[DFT (r2SCAN)] rutile titanium dioxide in P42/mnm, Nb_{Ti}-F_{O} pair (remark: sensitive to the host's soft mode): E_bind for (F_{O}–Nb_{Ti})^{••} formed from F_{O}^{•} + Nb_{Ti}^{•} (positive = bound) = -0.15 eV
[DFT (r2SCAN)] RbCuO(101) surface in I4/mmm, top layer a half layer of Rb, then O: surface energy γ = 0.4 J/m^2
[DFT (r2SCAN)] A15 V3Au in Pm-3n, (110) surface, ending in half a plane of Au over V: surface energy γ = 2.4 J/m^2
[DFT (r2SCAN)] HfO2 in Pca21, Sr on Hf's site next to Sr on Hf's site (remark: the host may rearrange around Sr_Hf–Sr_Hf(+2)): (+2/0) level relative to the valence band maximum = -0.14 eV
[PBE0] alpha-quartz silica, S_{O}-Ge_{Si} pair (remark: Ge_Si–S_O(+3) may not be converged; the host may rearrange around Ge_Si–S_O(+3)): (+3/+1) level relative to the valence band maximum = 0.86 eV
[r²SCAN with HSE06 band edges] CsSm(CO3)2 in C2/c, point defect V_{Cs}, optimal growth conditions for forming the defect (remark: further charges may be stable): E_form at the VBM (q = 0) = 1.51 eV, E_form at the VBM (q = -1) = 3.02 eV
[DFT (r2SCAN)] pyrochlore Lu2V2O7(111) surface, top layer 3 O, then O and, on the other side, top layer 3 O, then LuV3: mean specific surface energy = 0.97 J/m^2, half the trace of the mean surface stress tensor (tensile positive) = 2.2 N/m
[DFT (r2SCAN)] KEuPdO3(100) surface in C2/m, top layer O, then EuO: theoretical forbidden gap width at the crystal surface = 0.10 eV
[hybrid DFT (HSE06)] Ba3W2O9(01-12) surface in R-3c, top layer O, then BaO, from the bulk band edges: E_vac − E_CBM = 2.1 eV
[r²SCAN+rVV10] hexagonal GST124(10-14) surface in R-3m, top layer a half layer of Ge, then Te: surface energy γ = 0.4 J/m^2
[DFT (r2SCAN)] zinc-blende BeSe in F-43m: Be–Se nearest-neighbor distance = 2.24 Å
[DFT (r2SCAN)] AgInCr4Se8(110) surface in F-43m, top layer a half layer of Se, then Cr, from the bulk band edges: ionization energy = 5.3 eV